Simulation summary

We ran GGA-PBEsol on Ti₃Ir₂Ge₃(10-10) (P-62m, hexagonal) (d_slab = 6.1 Å) and found that its surface energy is 2.23 J m⁻². When the (11-20) surface of Sc2SbS (R3m) (5.6 Å film) is calculated with mBEEF (remark: doubtful: it includes the strain energy of another functional's geometry), the surface energy is 0.92 J m⁻². We ran GGA-PBEsol on RbBa₂TaO₅ (Immm, orthorhombic) and found that its compression modulus is 91 GPa. We ran DFT-LDA on CsC(010) (Pnma, orthorhombic) (d_slab = 7.4 Å) (remark: doubtful: the cells may differ in a second way, such as a distortion that only some of them made, so their differences needn't come from the stated change) and found that its calculated E_gap is 2.68 eV. We ran HSE on the Se(In) defect in rhombohedral In₂O₃ (1 in every 16 substituted) and found that its calculated widest DOS gap near the Fermi level E_F is 2.064 eV and its calculated gap between the highest occupied and lowest unoccupied levels is 0.000 eV. In experiments on undoped In2O3 (corundum type, R-3c), the band gap is 3.0 eV (approximate). We ran PET-OMAD-S (machine-learned potential) on Nb substituting for In (10-fold site) in tetragonal InTe (I4/mcm) (1 in 16) (remark: doubtful: it relaxed to a cell whose proportions differ from the given one's by over 8%) and found that its substitutional energy is 1.72 eV. We ran DFT-LDA on the (100) surface of ZrSnO4 (I-4m2) (5.9 Å film) and found that its IP is 6.52 eV. We ran PET-OMat-S (machine-learned potential) on Y₃Fe₂B₂N₃(100) (I4/mmm, tetragonal) (d_slab = 6.8 Å) and found that its surface energy is 1.94 J m⁻².